Crystal	Space group	Functional	DOS at the Fermi level [per eV per atom]
Mo3Pd2N	P4_132	r2SCAN	0.27
CaCu5Ga7	Imm2	r2SCAN	0.27
Fe2RhPt3	Cmmm	r2SCAN	0.76
HfPdAuGa	F-43m	r2SCAN	0.37